Computed values

ωB97M-V//ωB97X-D3(BJ) run on gas-phase dissociation Ta(NMe2)5⁺ → Ta(NMe2)4 + NMe2⁺ (rearranged) (remark: not checked against measurements) finished: dissociation energy at 0 K = 2.33 eV
ωB97M-V//ωB97X-D3(BJ) run on the gas-phase dissociation P(SiMe3)Cl2⁻ → PCl2⁻ + SiMe3 (remark: not checked against measurements) finished: dissociation energy at 0 K = 2.56 eV
ωB97M-V//ωB97X-D3(BJ) run on gas-phase dissociation Te(OiPr)2⁺ → Te(OiPr) + OiPr⁺ (rearranged) (remark: not checked against measurements) finished: dissociation energy at 0 K = 0.35 eV
ωB97M-V//ωB97X-D3(BJ) run on gas-phase dissociation TeH(NEt2)⁺ → Te(NEt2) + H⁺ (remark: not checked against measurements; the ion is at best metastable) finished: dissociation energy at 0 K = 8.64 eV
ωB97M-V//ωB97X-D3(BJ) run on the gas-phase dissociation Y(allyl)3⁺ → Y(allyl)2⁺ + allyl (remark: not checked against measurements) finished: dissociation energy at 0 K = 1.12 eV
ωB97M-V//ωB97X-D3(BJ) run on gas-phase dissociation Pd(OH)(Me-amd)⁻ → Pd(Me-amd)⁻ (rearranged) + OH, Me-amd: N,N'-dimethylacetamidinato (remark: not checked against measurements) finished: dissociation energy at 0 K = 3.09 eV
ωB97M-V//ωB97X-D3(BJ) run on the gas-phase dissociation GaMe2(iPr-amd)⁺ → GaMe2 + iPr-amd⁺ (rearranged), iPr-amd: N,N'-diisopropylacetamidinato (remark: not checked against measurements) finished: dissociation energy at 0 K = 2.55 eV
ωB97M-V//ωB97X-D3(BJ) run on gas-phase dissociation CrO2H(NMe2)⁻ → CrO2H⁻ + NMe2 (remark: not checked against measurements; unsure, as CCSD(T) disagrees; the double hybrid and the other functionals disagree) finished: dissociation energy at 0 K = 2.11 eV
ωB97M-V//ωB97X-D3(BJ) run on the gas-phase dissociation CoCp(C4H6)⁺ → Co(C4H6)⁺ + Cp, ligand: butadiene (remark: not checked against measurements; the double hybrid and the other functionals disagree) finished: dissociation energy at 0 K = 3.58 eV
ωB97M-V//ωB97X-D3(BJ) run on gas-phase dissociation ZrCl3(dmae)⁺ (rearranged) → ZrCl2(dmae)⁺ + Cl, dmae: 2-dimethylaminoethoxo (remark: not checked against measurements) finished: dissociation energy at 0 K = 2.23 eV
ωB97M-V//ωB97X-D3(BJ) run on the gas-phase dissociation TaCl2(NMe2)⁺ → TaCl2 + NMe2⁺ (rearranged) (remark: not checked against measurements; a ground state's spin is unsure) finished: dissociation energy at 0 K = 3.30 eV
ωB97M-V//ωB97X-D3(BJ) run on gas-phase dissociation YCl2(OtBu)⁺ → YCl(OtBu)⁺ + Cl (remark: not checked against measurements) finished: dissociation energy at 0 K = 1.88 eV
ωB97M-V//ωB97X-D3(BJ) run on gas-phase dissociation HfF(NMe2)3⁺ → HfF(NMe2)2 + NMe2⁺ (rearranged) (remark: not checked against measurements) finished: dissociation energy at 0 K = 2.54 eV
ωB97M-V//ωB97X-D3(BJ) run on gas-phase dissociation Hf(NMe2)3(OEt)⁺ → Hf(NMe2)2(OEt) + NMe2⁺ (rearranged) (remark: not checked against measurements) finished: dissociation energy at 0 K = 2.87 eV
ωB97M-V//ωB97X-D3(BJ) run on gas-phase dissociation Ni(OH)(hfac)⁻ → Ni(hfac) + OH⁻, hfac: hexafluoroacetylacetonato (remark: not checked against measurements) finished: dissociation energy at 0 K = 3.72 eV
ωB97M-V//ωB97X-D3(BJ) run on gas-phase dissociation PMe2(SMe)⁺ → PMe2 + SMe⁺ (rearranged) (remark: not checked against measurements) finished: dissociation energy at 0 K = 2.99 eV
ωB97M-V//ωB97X-D3(BJ) run on gas-phase dissociation MgCpCl⁻ → MgCp + Cl⁻ (remark: not checked against measurements) finished: dissociation energy at 0 K = 1.60 eV
ωB97M-V//ωB97X-D3(BJ) run on gas-phase dissociation TiCl3(dmae)⁻ → TiCl2(dmae) + Cl⁻, dmae: 2-dimethylaminoethoxo (remark: not checked against measurements) finished: dissociation energy at 0 K = 2.07 eV
ωB97M-V//ωB97X-D3(BJ) run on gas-phase dissociation MnCp(CO)(CNMe)⁺ → MnCp(CO)⁺ + CNMe, CNMe: methyl isocyanide (remark: not checked against measurements; a ground state's spin is unsure) finished: dissociation energy at 0 K = 1.57 eV
ωB97M-V//ωB97X-D3(BJ) run on GeH3(NiPr2)⁺(g) → GeH3(g) + NiPr2⁺(g, rearranged) (remark: not checked against measurements) finished: dissociation energy at 0 K = 0.16 eV
ωB97M-V//ωB97X-D3(BJ) run on gas-phase dissociation VH(NHMe)3⁺ → VH(NHMe)2 + NHMe⁺ (rearranged) (remark: not checked against measurements; unsure, as CCSD(T) disagrees) finished: dissociation energy at 0 K = 2.40 eV
ωB97M-V//ωB97X-D3(BJ) run on gas-phase cleavage of the parent ion GaCl2(NiPr2)⁺ into the fragment ion GaCl(NiPr2)⁺ and atomic Cl (remark: not checked against measurements; the ion is at best metastable) finished: dissociation energy at 0 K = 2.97 eV
ωB97M-V//ωB97X-D3(BJ) run on gas-phase dissociation NbPhCl4⁺ → NbCl4⁺ + Ph (remark: not checked against measurements) finished: dissociation energy at 0 K = 1.24 eV
ωB97M-V//ωB97X-D3(BJ) run on gas-phase dissociation Nb(SiMe3)F4⁺ (rearranged) → Nb(SiMe3)F3⁺ (rearranged) + F (remark: not checked against measurements; a ground state's spin is unsure) finished: dissociation energy at 0 K = 5.29 eV